Calculated properties

Within r2SCAN, Ti2Ta2Ru2Co3Ni3 in P1 is found to have a volume per atom of 13.0 Å³/atom.

Ni2Ag2In5Bi in P3m1 (-3% biaxial strain in the (0001) plane) was studied in r2SCAN+rVV10, where its volume per atom equals 20.4 Å³/atom.